Calculated properties

Compound & Space group & Theory & E$_f$ [eV/atom] \\
\hline
V$_6$RuGe & Pm$\bar{3}$, #200 & r2SCAN & -0.33 \\
LaYIr$_2$Al & Imm2, #44 & r2SCAN & -0.91 \\